First-principles data

Crystal & Symmetry & System & Functional & Remark & Result \\
\hline
H_i defect in amorphous In-Sn oxide, cation ratio In:Sn = 5:1 & - & average over sites & HSE06 (relaxed in HSE06) + transition-state theory with r2SCAN prefactors & a learned potential made the glass; not checked against measurements & log10 of the proton hop rate (s⁻¹) to another O, lowest-barrier hop, charge state +1, 100 °C 5.5; log10 of the proton hop rate (s⁻¹) to another O, lowest-barrier hop, charge state +1, 250 °C 7.6; log10 of the proton hop rate (s⁻¹) to another O, lowest-barrier hop, charge state +1, 400 °C 8.7 \\
isolated Fe adatom on Rh(110) & - & - & transition-state theory on r2SCAN+rVV10 with PBEsol's prefactor & this method missed its lab check on barriers; the slab's magnetism may be an artefact; the prefactor is assumed, and may be tenfold off & rate constant k$_{ex}$(25 °C) per path for exchange with a surface atom 16 s⁻¹; rate constant k$_{ex}$(100 °C) per path for exchange with a surface atom 2800 s⁻¹; rate constant k$_{ex}$(250 °C) per path for exchange with a surface atom 1e+06 s⁻¹; rate constant k$_{ex}$(400 °C) per path for exchange with a surface atom 2.8e+07 s⁻¹ \\
reactant complex for gas-phase abstraction from Ta(CH$_3$)$_3$Cl$_2$ by atomic hydrogen to give Ta(CH$_2$)(CH$_3$)$_2$Cl$_2$ and H$_2$ & - & spin multiplicity 2 & PW6B95-D3(BJ)//ωB97X-D3(BJ) & not checked against measurements & enthalpy change from the free reactants at 298 K -1.2 kJ/mol \\
O-enriched TiN(001)/monoclinic ZrO$_2$(010)/TiN(001) heterostructure (O excess of 5.5 nm⁻²) & - & O atom (bonded to 2 Zr at 1.98 to 2.39 Å and 1 Ti at 1.99 Å; 2.7 Å from the defect's centre; 2.1 Å into the monoclinic ZrO2(010) from the electrode's outer plane) at Cl on N's site (in the electrode's outer plane) in a stack & LAK ΔSCF on r2SCAN geometries & atoms' shifts narrowly missed their lab check; one small model of the interface; the shift's zero is unsure by a few tenths of an eV & BE(O 1s) − mean BE(O 1s in defect-free monoclinic ZrO$_2$(010), 3–5.5 Å from the metal) -0.74 eV \\
WSi$_2$ & No. 139 & dissolved Ga, chemical potentials bounded by the elemental phases or spontaneous vacancy formation, competing compounds not considered & r2SCAN & this method missed its lab check; may not be converged with the cell's size; this route is in doubt & equilibrium activation energy for diffusion by the Si vacancy mechanism, relative to its most stable site (W-rich limit) 2.44 eV; Q (V_Si mechanism, equilibrium, Si-rich, from the most stable site) 2.91 eV \\
beta-Si$_3$N$_4$ & - & Fe atom occupying a Si lattice site (Fe$_{Si}$), lowest-energy configuration for each charge state & DD-r2SCAN & the supercell may bias an open shell's anisotropy; not checked against measurements & change in formation energy per unit tensile biaxial strain in the (001) plane for charge state -1 with the Fermi level at the valence band maximum -176 meV/%; lowest slope of formation energy vs. tensile strain among defect orientations, uniaxial stress along [100], charge -1, Fermi level at the valence band maximum -75 meV/%; maximum strain derivative of the defect formation energy over orientations, uniaxial tension along [100], charge state -1, Fermi level at the VBM -22 meV/% \\
bare (101) surface of anatase TiO$_2$ & - & Mo atom (bonded to 6 F, and to O of the surface) of intact adsorbed MoF6, surface coverage 0.86 nm⁻² & r2SCAN ΔSCF on r2SCAN+rVV10 geometries & not checked against measurements; at best metastable, as a reacted form is lower; less sure for a transition metal in a compound & initial-state contribution to the Mo 3d5/2 core-level shift relative to Mo bonded to 6 F in gas-phase MoF$_6$ -0.81 eV \\
amorphous gallium-zinc oxide (1:2 Ga:Zn) & - & O atom (bonded to 1 Ga and 3 Zn; to 1 Ga and 2 Zn without the defect; 2.70 Å from the defect) at an O vacancy holding two H (charge 0; as two H on metals; the missing O was bonded to 2 Ga and 1 Zn; nearest metals Zn at 1.7 Å, Ga at 2.3 Å, Ga at 2.3 Å, Zn at 3.4 Å and Ga at 3.4 Å) & LAK on r2SCAN geometries & such values missed their lab check; a learned potential made the glass & ¹⁷O quadrupole coupling C_Q (eQV_zz/h) 1.97 MHz \\
amorphous Al$_2$O$_3$ capped with amorphous ZrO$_2$ & - & O atom (bonded to 2 Al at 1.72 to 1.76 Å with an angle of 139°; 5.2 Å from the defect's centre; 5.5 Å into the amorphous Al2O3 from the interface) at an O vacancy (charge 0; 3.0 Å into the amorphous Al2O3 from the interface) in a stack & HSE06 & one small model of the interface & ground-state O partial charge from intrinsic atomic orbitals -0.92 e \\
amorphous In-Ga oxide (In:Ga = 1:2) & - & O atom (bonded to 2 Ga; to 1 In and 2 Ga without the defect; 2.67 Å from the defect) at an O vacancy holding one H (charge -1; as H on metal; the missing O was bonded to 2 In and 1 Ga; nearest metals Ga at 1.6 Å, In at 2.4 Å, In at 2.5 Å, Ga at 3.2 Å and Ga at 3.4 Å) & r2SCAN & such values missed their lab check; a learned potential made the glass; metals trap two of the electrons, and in HSE06 such forms are almost never as stable as charge +1; includes a lasting rearrangement of the glass & ¹⁷O quadrupole coupling C_Q (eQV_zz/h) -6.61 MHz; η$_Q$ 0.49 \\
wurtzite AlN & - & N vacancy complexed with a Si atom occupying an Al lattice site (V$_{N}$–Si$_{Al}$), total magnetic moment 1 μB for q = +1 and 0 μB for q = 0 & HSE06 + one-dimensional multiphonon theory & other routes probably dominate; depends on where the coupling is taken; such values missed their lab check badly, and real capture can be far faster & electron capture cross section by direct multiphonon emission at 300 K for the defect in charge state +1 6.3e-19 cm²; electron capture cross section by direct multiphonon emission at 150 K for the defect in charge state +1 5.7e-19 cm²; electron capture cross section by direct multiphonon emission at 450 K for the defect in charge state +1 1.1e-18 cm²; direct multiphonon rate coefficient for electron capture at T = 300 K into the defect with initial charge q = +1 1.3e-11 cm³/s; local Arrhenius activation energy of the electron-capture cross-section σ$_n$ at about 300 K, trap charge +1 before capture 0.02 eV \\
3-atom Ni cluster on θ-TaN(0001) with a full layer of NH in the sites of the next N & - & best structure from the search, no reaction with the substrate & PBEsol & the same calculation in r2SCAN+rVV10 missed its lab check; rests on an intact structure that is metastable against reacting with the surface; an idealized termination & energy gain per atom on clustering of isolated adatoms (positive if clustering is favorable) 0.57 eV; E$_f$/atom, referenced to the bulk metal 1.61 eV; E$_b$/n relative to isolated gas-phase atoms (positive = bound) 3.85 eV \\
reaction Al(Me-amd)* → Al* + Me-amd* on Al-terminated Ni2Al3(10-11) & - & Me-amd: N,N'-dimethylacetamidinate & RPBE//rev-vdW-DF2 & - & E$_a$ from the adsorbed reactant 0.59 eV \\
Cu & No. 225 & Mn-Ti pair (Mn on Cu's site and Ti on Cu's site), 108-site supercell, pair separation 4.40 Å, lattice-site separation 4.37 Å, 2 common host neighbors & RPBE on rescaled r2SCAN geometries & the same calculation in r2SCAN missed its lab check on indium's pairs in Cu and Ag & pair binding energy (positive when binding is favorable) 0.041 eV \\
H/Si(110) (H-capped everywhere but the reacting site) & - & band of the bend of SiH bonded to three Si (4 modes per cell) at the reacting site after the step Br* + H* → HBr(g) (at two bonded surface atoms (Ge-Br and Ge-H)), computational cell 1.3 nm² in area & PBEsol & the product may have lower forms & intensity-weighted band centre (harmonic) 590 cm-1 \\
amorphous multicomponent oxide with In, Ga and Zn cations in a mole ratio of 1:3:2 & - & Zn atom (bonded to 4 O; 3.76 Å from the defect) at an O vacancy (charge +2; the missing O was bonded to 2 Ga and 1 Zn; nearest metals Ga at 2.0 Å, Zn at 2.2 Å, Ga at 2.2 Å, Ga at 2.9 Å and Ga at 2.9 Å) & HSE06 on r2SCAN geometries & such values missed their lab check; a learned potential made the glass; the sign means little, as η is near 1 & ⁶⁷Zn NMR quadrupolar coupling parameter C_Q -29.3 MHz \\
α-GeSe & - & Bi atom occupying a Se lattice site (Bi$_{Se}$) & r2SCAN+rVV10 with HSE06 band edges & such peaks were too low in GaN; this method missed its lab check on levels & emission maximum assuming radiative electron capture by a center of charge 0 0.91 eV \\
amorphous Ga2O3 & - & O atom (neighbours Ga at 1.85 Å (which has 4 O), Ga at 1.85 Å (4 O), Ga at 1.92 Å (3 O); 3.68 Å from the defect) at an O vacancy holding one H (charge 0; as H on metal; the missing O was bonded to 3 Ga; nearest metals Ga at 1.8 Å, Ga at 2.3 Å, Ga at 2.8 Å, Ga at 3.1 Å and Ga at 3.6 Å) & HSE06 on r2SCAN geometries & a learned potential made the glass; this form is never the stable one in HSE06 & site-projected s spin magnetisation (PAW sphere) 0.019 electrons; p-electron spin moment of the atom within its PAW sphere 0.048 electrons \\
2H-WSe2 & P63/mmc & Cl on Se's site, net spin 0 μB at charge +1 and 1 μB at charge 0 & HSE06 & such values missed their lab check & relaxation energy in charge state +1, from the equilibrium geometry of charge state 0 0.42 eV; Huang–Rhys factor on the q = +1 potential energy surface, starting from the q = 0 structure 16; energy of the effective phonon mode at charge +1, 1D configuration coordinate for the +1/0 transition 27 meV; energy of the effective phonon mode at charge 0, 1D configuration coordinate for the +1/0 transition 15 meV; emission bandwidth at 0 K for hole capture by a center of charge 0 0.22 eV \\
amorphous Ga-Zn oxide (Ga:Zn = 5:1) & - & O atom (bonded to 3 Ga; 3.60 Å from the defect) at interstitial H (charge +1; as a hydroxyl; nearest metals Ga at 2.4 Å, Ga at 2.5 Å, Ga at 2.7 Å, Ga at 3.1 Å and Ga at 3.4 Å) & LAK on r2SCAN geometries & such values missed their lab check; a learned potential made the glass; includes a lasting rearrangement of the glass & ¹⁷O quadrupole coupling C_Q (eQV_zz/h) 5.96 MHz \\
atomic hydrogen overlayer on the iridium (100) surface & - & slab area 1.19 × 10⁻¹⁴ cm² per cell & rev-vdW-DF2 & - & electron work function at a surface coverage of 0.8 nm⁻² 5.81 eV; average Bader charge per adsorbate at a coverage of 0.8 nm⁻² -0.14 e; electron work function at a surface coverage of 2.5 nm⁻² 5.80 eV; average Bader charge per adsorbate at a coverage of 2.5 nm⁻² -0.14 e; electron work function at a surface coverage of 5.0 nm⁻² 5.78 eV; average Bader charge per adsorbate at a coverage of 5.0 nm⁻² -0.13 e \\
Si_i in amorphous Ta$_2$N & - & starting positions at the largest voids, after relaxation, mean over sites & PBEsol on r2SCAN geometries & the same calculation in r2SCAN missed its lab check; a learned potential made the glass; the glass settled further at some sites; an estimate, as the glass settled further at some sites; single hops understate the barrier to diffusion & saddle-point solution energy of the lowest-barrier hop vs. bulk Si 1.56 eV \\
bixbyite Y$_2$O$_3$ & - & O self-interstitial (O$_{i}$), total spin moment of 0 μB in the 0 charge state and 1 μB in the -1 charge state, with a metastable structure in the 0 charge state & HISS & one charge is never the lowest (negative U) & mass-weighted structural difference ΔQ = (Σ m$_i$ ΔR_i²)^½ between charge states 0 and -1 5.77 amu^½ Å; maximum atomic displacement between charge states 0 and -1 1.15 Å \\
aqueous-phase oxidation of SiH$_2$(GeH$_3$)-GeH$_3$ (a model cluster for SiGe) with H$_2$O$_2$ at the Si-Ge bond & - & concerted (one-step) oxidation with 1 M etchant and no further explicit water molecules & PBE0-D3(BJ)/SMD//B3LYP-D4 & this method missed its lab check & Gibbs free energy of association of the separated reactants into the reactant complex at 25 °C 23.7 kJ/mol; ΔG‡ relative to separated reactants (Si-O and Ge-O forming, Si-Ge and O-O breaking, 25 °C) 168.2 kJ/mol; relative Gibbs energy of the post-reaction complex (25 °C, separated reactants as zero) -389.5 kJ/mol \\
α-cristobalite SiO2(101) with 4.9 single silanols per nm² & - & O atom (in C13H17O4Zr; bonded to C and O; accepting an H bond from O; one of 2 alike) of the adsorbed product of the step O-Zr(MeCp)2(OMe)* + O3 → O-Zr(MeCp)(OMe)(MeCpO3)* (earlier: Zr(MeCp)2Me(OMe) binds at O-H and loses Me as CH4), coverage 0.61 per nm² & r2SCAN on r2SCAN+rVV10 geometries & the product may have lower forms; less sure, as electrons probably drifted into a level that the hole pulls down & Q$_{Bader}$ of O (final state, incl. core-hole charge) -0.35 e; increase in the adsorbate's Bader electron population with the core hole (an overestimate of the charge transfer) 0.08 \\
insertion RhH(CO)$_4$(g) + SiCl$_2$(g) → Rh(SiHCl$_2$)(CO)$_4$(g) & - & - & ωB97M-V//ωB97X-D3(BJ) & - & Eckart κ(T) for the highest transition state at T = 100 °C 1.1; Eckart κ(T) for the highest transition state at T = 200 °C 1; Eckart κ(T) for the highest transition state at T = 300 °C 1; Eckart κ(T) for the highest transition state at T = 400 °C 1 \\
amorphous In-Ga oxide (In:Ga = 1:5) & - & O atom (neighbours Ga at 1.88 Å (which has 5 O), Ga at 1.89 Å (5 O), Ga at 1.98 Å (4 O); 2.93 Å from the defect) at an O vacancy (charge 0; the missing O was bonded to 3 Ga; nearest metals Ga at 1.4 Å, Ga at 1.7 Å, Ga at 2.8 Å, Ga at 3.1 Å and Ga at 3.3 Å) & HSE06 ΔSCF on r2SCAN geometries & not checked against measurements; a learned potential made the glass; includes a lasting rearrangement of the glass & ΔBE(O 1s) relative to the O mean in the defect-free film -1.16 eV \\
layered hexagonal (held flat) AlN with Mg on 25% of the cation sites and Zr on 25% of the cation sites, with the dopants filling whole columns along c & - & no external stress, supercell composition Al$_{24}$Mg$_{12}$Zr$_{12}$N$_{48}$ & r2SCAN & not checked against measurements & ΔE vs. wurtzite (B4) 73.9 meV per formula unit \\
amorphous Al2O3 on bixbyite In2O3(001) & - & In atom (bonded to 5 O at 2.08 to 2.26 Å; 2.7 Å from the defect's centre; 0.8 Å into the bixbyite In2O3 from the interface) at an O vacancy with added F (charge +1; 1.4 Å into the amorphous Al2O3 from the interface) in a stack & r2SCAN ΔSCF on HSE06 geometries & atoms' shifts narrowly missed their lab check; one small model of the interface & In 3d core-level shift relative to the same atom in the defect-free structure 0.64 eV \\
Ni(CH2CHCH2)Cp adsorbed on Al/Ni-terminated NiAl(110) precovered with 10.7 H per nm² & - & slab area 0.94 × 10⁻¹⁴ cm² per cell & rev-vdW-DF2 & - & longest Ni-C bond length in the adsorbate 2.18 Å; longest carbon-carbon bond length in the adsorbate 1.45 Å \\
amorphous gallium-zinc oxide (1:1 Ga:Zn) & - & O atom (bonded to 2 Ga and 1 Zn; 3.09 Å from the defect) at interstitial H (charge +1; as a hydroxyl; nearest metals Ga at 2.3 Å, Ga at 2.3 Å, Zn at 2.4 Å, Ga at 2.7 Å and Zn at 3.0 Å) & r2SCAN & such values missed their lab check; a learned potential made the glass; includes a lasting rearrangement of the glass & ¹⁷O quadrupole coupling C_Q (eQV_zz/h) 5.54 MHz; η$_Q$ 0.54 \\
free-standing rutile (P42/mnm) SnO$_2$(001) slab with 10 cation layers & - & HF coverage of 1 per 23 Å² on each side & r2SCAN+rVV10 & not checked against measurements & tensile surface stress along the 4.75 Å in-plane lattice vector (compression negative) -0.21 N/m; surface stress f$_⊥$ (perpendicular to the 4.75 Å cell edge, positive for tension) -0.06 N/m; abs. shear surface stress (along the 4.75 Å cell axis) 0.02 N/m \\